r2SCAN meta-GGA run on Ir2 Mo1 Ni1 (I4/mmm, #139) finished: plasma frequency = 5.39 eV, rms Fermi velocity = 4.15 ×10⁵ m/s, resistivity times mean free path = 7.96 ×10⁻¹⁶ Ω m², lowest plasma frequency = 5.37 eV, highest plasma frequency = 5.39 eV, resistivity times mean free path along best axis = 7.32 ×10⁻¹⁶ Ω m²
r2SCAN meta-GGA run on Rh3Al5 (Cmmm) finished: mean interband ε2 from 800 to 2500 nm = 25